Simulation summary

Crystal, Symmetry, Functional, Average distance d_avg from Cu to the 8 nearest atoms [Å]
Ta4W4CuRu, #65, r2SCAN, 2.736